First-principles data

compound  space group  system  functional  remark  result
Mg3Nb2  R-3m  -  PBEsol+DMFT  -  largest lasting moment of a d shell in the paramagnet 0.201 μB; largest instantaneous moment of a d shell 1.787 μB; mass enhancement of the quasiparticles 1.129
Ga$_3$VO$_7$  R3m, No. 160  +2% biaxial strain in the (11-20) plane, other dimensions held  HSE06  -  theoretical smallest direct gap 4.953 eV
GaSeF  P2$_1$/m, No. 11  -  LDA  doubtful  hole mass (harmonic mean over directions) 0.523 m_e
CsKAgSb  P2$_1$/m, No. 11  -2.4% biaxial strain in the (001) plane  HSE06  -  lowest optical phonon at the zone centre (negative if imaginary) 41.45 cm⁻¹
La$_2$AgAuIn$_2$Ga$_4$  C2, No. 5  -  HSE06  -  volume 22.3 Å³ per atom
NbW$_2$Si$_6$  C222, No. 21  -  N12  -  volume 13.7 Å³ per atom
stannite-type Cu$_2$HgSnSe$_4$  -  -  SevenNet-l3i5+D3(BJ) (machine-learned potential)  -  lowest optical phonon at the zone centre (negative if imaginary) 28.38 cm⁻¹
Au3Al  Immm  -  HISS  -  volume 16.7 Å³ per atom
MgPb$_2$SnS$_4$  P2/m, No. 10  -  SCAN  -  volume 23.6 Å³ per atom
BaMgAl$_3$  I-4m2, No. 119  +2% uniaxial strain along [100], other dimensions held  HSE06  -  density of states within about 0.2 eV of the Fermi level 0.295 states/eV per atom; energy relative to the unstrained cell 2.685 meV/atom; uniaxial stress, positive in tension 1.655 GPa
Sn$_2$GeC$_5$  Pm, No. 6  -  HISS  -  density of states within about 0.2 eV of the Fermi level 0.149 states/eV per atom
cubic Rb$_2$SnBr$_6$  -  -  v2-sregTM  -  theoretical band gap 1.76 eV
Ba$_2$YS$_3$  P-3m1, No. 164  -  r²SCAN  -  resistivity from phonons at 300 K (in the basal plane) 26.92 μΩ cm; resistivity from phonons at 300 K (along c) 92.91 μΩ cm; electron-phonon coupling constant λ 0.238; electrons' mean free path at 300 K 9.355 nm
Cu$_2$GaAlO$_4$  Pnnm, No. 58  -  PBEsol  -  lowest optical phonon at the zone centre (negative if imaginary) 61.22 cm⁻¹; mean electronic relative permittivity 5.871; long-wavelength refractive index (mean over directions) 2.423
Sn$_2$Si$_3$C$_4$Ge  R3m, No. 160  at 3 GPa  r²SCAN  -  change in volume -2.003 %
CoPt$_2$Cu$_3$  Cmcm, No. 63  -  r²SCAN  doubtful  highest zone-centre vibration of the computed cell 236.1 cm⁻¹; energy of mixing from CoCu and PtCu in the P63/mmc structure 16.03 meV/atom
KRuF$_6$  R-3, No. 148  -  LDA  doubtful  electron effective mass 6.97 electron masses
NiPtH6  R-3  -  LAK  -  density of states within about 0.2 eV of the Fermi level 0.152 states/eV per atom
Mg$_2$Zn$_5$S$_7$  R3m, No. 160  -  PBEsol  -  elastic Debye temperature 342.9 K
RbKCsTiOF$_5$  Imm2, No. 44  -  PBEsol  -  volume 20.8 Å³ per atom
Y$_3$Hg$_2$Ga  P4/mmm, No. 123  -  r²SCAN  -  formation energy -0.63 eV per atom
C38-type MnAlGe  -  at 15 GPa  r²SCAN  without LO-TO splitting  highest zone-center phonon 392 cm⁻¹
CaNb$_2$Ir$_2$  I4/mmm, No. 139  -  r²SCAN  -  resistivity from phonons at 300 K (in the basal plane) 20.05 μΩ cm; resistivity from phonons at 300 K (along c) 17.31 μΩ cm; electron-phonon coupling constant λ 0.234; electrons' mean free path at 300 K 10.47 nm
Fr$_2$PI$_5$  I4mm, No. 107  -  r²SCAN  -  volume 50.3 Å³ per atom